Calculated properties

amorphous In-Zn oxide (In:Zn = 5:1), In atom (bonded to 6 O; 3.35 Å from the defect) at an O vacancy holding two H (charge 0; as two H on metals; the missing O was bonded to 3 In; nearest metals In at 2.0 Å, In at 2.3 Å, In at 2.5 Å, Zn at 2.9 Å and In at 3.4 Å)
functional: r2SCAN
remark: such values missed their lab check, which had only other elements; a learned potential made the glass
¹¹⁵In C_Q: -158 MHz
quadrupolar asymmetry parameter ηQ: 0.61

a-In-Ga-O (cation ratio In:Ga = 2:1), In atom (bonded to 6 O at 2.12 to 2.34 Å), defect-free, quenched sample 8
functional: r²SCAN with semicore states
remark: such values missed their lab check, which had only other elements; a learned potential made the glass
¹¹⁵In C_Q: -245 MHz